We ran DFT-r2SCAN on polar orthorhombic (Pca21) Hf0.5Zr0.5O2 with Ga on 12.5% of the cation sites and Nb on 12.5% of the cation sites (stress-free cell, one SQS of composition Hf12Zr12Ga4Nb4O64, uniform +P to -P reversal, polar ↔ spacer layers) (remark: not checked against measurements) and found that its energy of the reversed state relative to the start, with the dopants left in place is 10.4 meV per formula unit and its spontaneous polarization (half the charge switched along c) is 31.1 μC/cm².
We ran r2SCAN+rVV10 on ZrO2:Ge (Pca2₁, Ge on 6.25% of cation sites) (uniform switching through the tetragonal structure, (111) film, ε_biax = +2%, one quasirandom Zr30Ge2O64 cell) (remark: not checked against measurements; the polar phase is strongly distorted; the tetragonal structure is distorted) and found that its energy of the reversed state relative to the start, with the dopants left in place is 18.4 meV per formula unit, its spontaneous polarization (half the charge switched along c) is 35.3 μC/cm² and its spontaneous polarization (normal to the film) is 20.1 μC/cm².